Simulation summary

monoclinic TaNbMo2S8 (space group Pm) by rVV10 → electronic density of states near the Fermi level (within about 0.4 eV) 0.535 states/eV per atom
CrMoN2 (space group Cm), +2.4% biaxial strain in the (100) plane, other dimensions held by SCAN (remark: doubtful: the cells may differ in a second way, such as a distortion that only some of them made, so their differences needn't come from the stated change) → electronic density of states near the Fermi level (within about 0.4 eV) 0.503 states/eV per atom
orthorhombic WFe (space group Cmmm) by GGA-PBEsol → electronic density of states near the Fermi level (within about 0.4 eV) 0.814 states/eV per atom, highest spin magnetic moment among all atomic sites 1.900 μB
monoclinic HfZrV2S8 (space group P2/m), no spin by r²SCAN+rVV10 (remark: doubtful) → electronic density of states near the Fermi level (within about 0.4 eV) 0.547 states/eV per atom
cubic MnZn4 (space group Im-3m), +2% uniaxial strain along [001], other dimensions held by GGA-PBEsol (remark: not the ground state; doubtful) → electronic density of states near the Fermi level (within about 0.4 eV) 0.754 states/eV per atom
orthorhombic ZrV2TaSi8 (space group C222) by WC → electronic density of states near the Fermi level (within about 0.4 eV) 0.368 states/eV per atom
WTiC (space group Pna21), on the lattice of WMoC by r²SCAN → electronic density of states near the Fermi level (within about 0.4 eV) 0.391 states/eV per atom
Tl5Te3 (space group I4/mcm) by GGA-PBEsol → electronic density of states near the Fermi level (within about 0.4 eV) 0.322 states/eV per atom
hexagonal K10N3Cl (space group P-6m2) by revPBE+D3(BJ) → electronic density of states near the Fermi level (within about 0.4 eV) 0.503 states/eV per atom
orthorhombic Sr2CuTl2O6 (space group Cmce), -0.8% uniaxial strain along [010] by GGA-PBEsol → electronic density of states near the Fermi level (within about 0.4 eV) 0.140 states/eV per atom, strain energy Es 0.323 meV/atom, uniaxial stress (tension positive) -0.768 GPa
trigonal TiPt3SSe7 (space group P3m1), +2.4% biaxial strain in the (11-20) plane by PBE+D3(BJ) (remark: doubtful) → electronic density of states near the Fermi level (within about 0.4 eV) 0.293 states/eV per atom
orthorhombic ZrTa7Si8 (space group Pmmm) by GGA-PBE → electronic density of states near the Fermi level (within about 0.4 eV) 0.403 states/eV per atom